Calculated properties

According to PET-OMat-S (machine-learned potential), the B33 ZrNi (010) surface (5.0 Å thick film) has a surface energy of 1.3 J/m². According to DFT-PBEsol, Mg5ZnS6 (P31m) has a density of 2.390 g/cm³, a mean distance to the nearest neighbour of 2.394 Å, a lattice constant a of 6.899 Å, a lattice constant c of 6.392 Å, a mean distance from Zn to its 4 nearest neighbours of 2.338 Å and a mean distance from Mg to its 4 nearest neighbours of 2.444 Å. According to HSEsol, the (10-11) surface of ilmenite TiFeO3 (R-3) (8.3 Å film) has a magnetic moment of 0.8 μB per atom. At the Stillinger-Weber (force field) level, Cd₄TeSSe₂ (Cm) shows a transverse speed of sound in a polycrystal of 2.278 km/s and an elastic Debye temperature of 247.1 K.